DFT results

| Compound | Space group | Functional | Hill-averaged shear modulus GH [GPa] | VRH Young's modulus [GPa] | Highest zone-center phonon frequency of the computed cell [cm^-1] | Poisson's ratio (Hill) | vL (polycrystal) [km s⁻¹] | Polycrystalline shear wave velocity [km s⁻¹] |
|---|---|---|---|---|---|---|---|---|
| Nb2TiCN2 | Pm | PET-OMAD-S (machine-learned potential) | 129.4 | 330.8 | 741.4 | 0.278 | 7.854 | 4.357 |